Simulation summary

Crystal & Symmetry & Case & Functional & Result \\
\hline
fergusonite lutetium niobate(1 1 0) & C2/c, monoclinic & 14.0 Å thick film & sX-LDA & calculated lowest direct band-gap energy E$_{dir}$ 5.068 eV \\
AgPd$_5$Cd$_2$ & I4/mmm, tetragonal & - & OFR2 & electronic density of states near the Fermi level (within about 0.4 eV) 0.631 states/eV per atom \\